Computed values

r2SCAN+rVV10 predicts that the reaction N-H* + MoO2Cl2 → N-MoO2Cl* + HCl at a full inhibitor layer of phenol (bound by phenol → C6H5O* + H*; 1.7 per nm²) on amorphous Si3N4 with surface densities of 4.3 NH2 and 4.3 NH per nm² (surface cell area 1.16 nm²) (remark: one patch of a glass that a learned potential made; the slab has a lower form) has a d(Mo–N) of the reacting pair at the TS of 2.01 Å, a d(N–H) of the reacting pair at the TS of 1.40 Å, a d(Mo–Cl) of the reacting pair at the TS of 3.27 Å and a d(H–Cl) of the reacting pair at the TS of 1.50 Å.